Computed values

HSE06 on r2SCAN geometries gives a Zn atom (bonded to 4 O; 3.94 Å from the defect) at an O vacancy holding one H (charge +1; as H on metal; the missing O was bonded to 1 In and 3 Zn; nearest metals Zn at 1.8 Å, Zn at 2.0 Å, In at 2.2 Å, Zn at 2.6 Å and Ga at 3.3 Å) in InGaZnO4 in the amorphous state (remark: such values missed their lab check; a learned potential made the glass) a ⁶⁷Zn NMR quadrupolar coupling parameter C_Q of 25.5 MHz. r2SCAN+rVV10 predicts that Cr(CO)6 adsorbed on bare Ru(0001) (coverage 0.99 per nm², intact) (remark: this method missed its lab check; at best metastable, as a reacted form is lower in r2SCAN+rVV10) has an adsorption energy, defined as E(adsorbate/surface) − E(surface) − E(free adsorbate) of -3.48 eV. r2SCAN+rVV10 predicts that an inhibitor layer of pivalic acid (bound by tBuCOOH + OH* → C5H9O2* + H2O) on amorphous HfO2 with 6.7 OH per nm² (1.19 nm² cell) (remark: this method missed its lab check on layers' densities and losses; one patch of a glass that a learned potential made) has a saturation uptake per unit area, until sites run out or further molecules gain over 1.0 eV less than the first of 3.3 molecules per nm². HSE06 ΔSCF on r2SCAN+rVV10 geometries predicts that a C atom (in a molecule with no bond to the surface; bonded to H and 2 C; one of 5 alike) of intact adsorbed PhSH on α-cristobalite SiO2(101) with 4.9 Q³ silanols/nm² (surface coverage 0.61 nm⁻²) (remark: not checked against measurements) has a core-level C 1s binding-energy shift (relative to C bonded to H and 2 C in gaseous PhSH, 1.39 and 1.40 Å from its heavy neighbours) of -0.11 eV.